First-principles data

crystal; space group; system; functional; remark; result
Ru6Pt6CuNi3; Fmm2; on the lattice of Ru6Co6CuNi3; DFT-PBEsol; -; density of states within about 0.4 eV of the Fermi energy 1.075 states/eV per atom
WSTe; F-43m; -; mBEEF; -; density of states within about 0.4 eV of the Fermi energy 0.638 states/eV per atom
AgTi; Imma; -; DFT-HSE06; -; "density of states within about 0.4 eV of the Fermi energy 0.663 states/eV per atom; spin polarisation near the Fermi level 9.51 %; largest atomic spin magnetic moment 1.521 μB"
BMnPb; P2_1/m; FM configuration; DFT (LDA); -; "density of states within about 0.4 eV of the Fermi energy 0.734 states/eV per atom; spin polarisation near the Fermi level -22.22 %; largest atomic spin magnetic moment 1.975 μB"
PtSn2Te8Ti; Cm; -; SCAN+rVV10; -; density of states within about 0.4 eV of the Fermi energy 0.417 states/eV per atom
CN3Nb4Ru4; I4mm; -; r2SCAN+rVV10; -; density of states within about 0.4 eV of the Fermi energy 0.602 states/eV per atom
TaCoSi; Pnma; -; DFT-HSE06; -; density of states within about 0.4 eV of the Fermi energy 0.207 states/eV per atom
Ruddlesden–Popper O7Sr3V2; -; under uniaxial strain of +1.2% in the [100] direction; DFT-r2SCAN; -; "density of states within about 0.4 eV of the Fermi energy 0.319 states/eV per atom; spin polarisation near the Fermi level 93.88 %; largest atomic spin magnetic moment 1.011 μB; E_strained − E_unstrained 1.033 meV/atom; uniaxial stress (tension positive) 2.499 GPa"
Al6Mn; Cmcm; ε = -2.25% along [001], all other strain components zero; DFT-PBEsol; -; "density of states within about 0.4 eV of the Fermi energy 0.340 states/eV per atom; E_strained − E_unstrained 4.481 meV/atom; uniaxial stress (tension positive) -4.376 GPa"
Hf2MoCo6Al3; P4/mmm; -; DFT-r2SCAN; -; "density of states within about 0.4 eV of the Fermi energy 0.333 states/eV per atom; spin polarisation near the Fermi level 57.68 %; largest atomic spin magnetic moment 1.391 μB"
Fe2Co3Al; P-3m1; -; DFT-PBEsol; -; "density of states within about 0.4 eV of the Fermi energy 0.632 states/eV per atom; spin polarisation near the Fermi level -39.76 %; largest atomic spin magnetic moment 2.749 μB"
Nb4ZrC3; P63/mmc; -; DFT-r2SCAN; -; density of states within about 0.4 eV of the Fermi energy 0.519 states/eV per atom
In4Al2N5P; P3m1; -; HSE12; -; density of states within about 0.4 eV of the Fermi energy 0.039 states/eV per atom
H2Mn; I4/mmm; -; DFT-PBEsol; not the ground state; density of states within about 0.4 eV of the Fermi energy 0.702 states/eV per atom
CoIr3Ni2Y6Zn3; Imm2; under uniaxial strain of -2.25% in the [001] direction; DFT-r2SCAN; -; density of states within about 0.4 eV of the Fermi energy 0.631 states/eV per atom
AsPTa2; Imm2; ordering with Imm2 symmetry, 17% of pairs unlike; DFT-r2SCAN; -; density of states within about 0.4 eV of the Fermi energy 0.179 states/eV per atom